{"compound": "H interstitial near the amorphous Al2O3/amorphous In3GaZn2O8 interface", "system": "amorphous In3GaZn2O8 layer, 3.3 Å away from interface 2, bonded to 1 oxygen when the charge is +1, and to 1 indium and 1 zinc when it is -1", "method": "TASK", "remark": "one site in one model; shallow levels aren't counted", "stable charge state q at EF = EV (amorphous In3GaZn2O8) [e]": 1, "q(EF = E_CBM), a-In3GaZn2O8 [e]": -1}
{"compound": "an O vacancy with added S near the interface of amorphous HfO2 on amorphous In3GaZn2O8", "system": "0.5 Å into the amorphous In3GaZn2O8 from interface 1", "method": "HISS", "remark": "one site in one model; shallow levels aren't counted; includes a wider rearrangement of the stack", "stable charge state q at EF = EV (amorphous In3GaZn2O8) [e]": 4, "q(EF = E_CBM), a-In3GaZn2O8 [e]": 0.00}